DFT results

We ran hybrid DFT (HSE06) on interstitial hydrogen in SiAsTe<sub>3</sub> (space group No. 148) and found that its (+/-) thermodynamic transition level above the valence band edge is 0.25 eV and its (+/-) thermodynamic transition level below the conduction band edge is 0.77 eV.
We ran DD-RSH-CAM on interstitial hydrogen in SrMgF<sub>4</sub> (strontium magnesium fluoride) (space group No. 36) and found that its (+/-) thermodynamic transition level above the valence band edge is 9.40 eV and its (+/-) thermodynamic transition level below the conduction band edge is 3.97 eV.